transition-state theory on ωB97M-V//r2SCAN+rVV10 gives the reaction O-[C3H9Si]* + InCp → O-In* + [C3H9Si]C5H5 (InCp = (cyclopentadienyl)indium) at a full inhibitor layer of (dimethylamino)trimethylsilane (bound by SiMe3(NMe2) + H* → SiC3H9* + C2H7N; 2.5 per nm²) on amorphous HfO2 with 6.7 OH/nm² (A = 1.19 nm², P = 10 Pa) (remark: not checked against measurements; a higher saddle may lie on the way; from a constrained structure, not a true saddle; one patch of a glass that a learned potential made; with estimated vibrations) a log10 of the rate constant from the adsorbed state in s⁻¹ at 250 °C of -12.7.
rev-vdW-DF2//r2SCAN+rVV10 gives the reaction Mo(CO)6 → Mo(CO)5* + CO* at a full inhibitor layer of iodoethane (bound by EtI → C2H5* + I*; 1.7 per nm²), less one molecule per cell, on pristine TiN(100) (surface cell area 1.78 nm²) (remark: not checked against measurements; from a constrained structure, not a true saddle; its electronic state is in doubt) an ETS relative to the separated reactants of -0.46 eV, an Ea from the adsorbed state of 0.51 eV and a transition-state energy difference between the inhibited and uninhibited surfaces (inhibited − uninhibited, each at its best site) of 0.11 eV.
r2SCAN+rVV10 gives the reaction Si(OH)(OtBu)3 → Si(OH)(OtBu)2* + OtBu* (Si(OH)(OtBu)3 = tris(tert-butoxy)(hydroxy)silane) at a full inhibitor layer of aniline (bound by aniline → C6H6N* + ½ H2; 2.7 per nm²), less one molecule per cell, on bare W(110) (1.48 nm² cell) a qB(reacting W, TS) from Bader charge analysis of 0.52 e, a qB(reacting Si, TS) from Bader charge analysis of 2.13 e and a qB(reacting O, TS) from Bader charge analysis of -1.18 e.